First-principles data

Calculations on Mg2Sc2O5 (#147) with r2SCAN yield a volume of 10.8 Å³/atom. With r2SCAN, we obtain for AlMo2N5 (P-3) (no spin) a volume of 14.0 Å³/atom.